Calculated properties

Al5As2PSe3 in #25 by r²SCAN shifted to the HSE06 gap => theoretical offset of the absorption onset above the band gap 1.46 eV, energy at which direct absorption first reaches 10 per micrometre 3.92 eV, 589 nm absorption coefficient due to k-conserving transitions 0.015 per μm, theoretical maximum power conversion efficiency of a 0.5 μm thick solar cell from direct absorption 3.0 %
TeS in P1 by r²SCAN+rVV10 shifted to the HSE06 gap => theoretical offset of the absorption onset above the band gap 0.35 eV, energy at which direct absorption first reaches 10 per micrometre 2.14 eV, 589 nm absorption coefficient due to k-conserving transitions 8.3 per μm, theoretical maximum power conversion efficiency of a 0.5 μm thick solar cell from direct absorption 20.2 %
Cu3LiO2 in #72 by r²SCAN shifted to the HSE06 gap => theoretical offset of the absorption onset above the band gap 0.32 eV, energy at which direct absorption first reaches 10 per micrometre 2.83 eV, 589 nm absorption coefficient due to k-conserving transitions 0.62 per μm, theoretical maximum power conversion efficiency of a 0.5 μm thick solar cell from direct absorption 16.1 %
TlYOSe in P4/nmm by r²SCAN+rVV10 shifted to the HSE06 gap => theoretical offset of the absorption onset above the band gap 0.68 eV, energy at which direct absorption first reaches 10 per micrometre 2.48 eV, 589 nm absorption coefficient due to k-conserving transitions 4.6 per μm, theoretical maximum power conversion efficiency of a 0.5 μm thick solar cell from direct absorption 16.2 %
PtSe2 in #62 by r²SCAN shifted to the HSE06 gap => theoretical offset of the absorption onset above the band gap 0.57 eV, energy at which direct absorption first reaches 10 per micrometre 0.99 eV, 589 nm absorption coefficient due to k-conserving transitions 47 per μm, theoretical maximum power conversion efficiency of a 0.5 μm thick solar cell from direct absorption 4.2 %
Na4NpO4 in #12 by r²SCAN shifted to the HSE06 gap => theoretical offset of the absorption onset above the band gap 0.19 eV, energy at which direct absorption first reaches 10 per micrometre 4.13 eV, 589 nm absorption coefficient due to k-conserving transitions 0.85 per μm, theoretical maximum power conversion efficiency of a 0.5 μm thick solar cell from direct absorption 17.1 %
I2InTl in #38 by r²SCAN shifted to the HSE06 gap + SOC => theoretical offset of the absorption onset above the band gap 0.30 eV, energy at which direct absorption first reaches 10 per micrometre 2.38 eV, 589 nm absorption coefficient due to k-conserving transitions 3.7 per μm, theoretical maximum power conversion efficiency of a 0.5 μm thick solar cell from direct absorption 22.1 %
C4H4N6O4 in #14 by r²SCAN+rVV10 shifted to the HSE06 gap => theoretical offset of the absorption onset above the band gap 0.06 eV, energy at which direct absorption first reaches 10 per micrometre 2.70 eV, 589 nm absorption coefficient due to k-conserving transitions 0.00 per μm, theoretical maximum power conversion efficiency of a 0.5 μm thick solar cell from direct absorption 9.7 %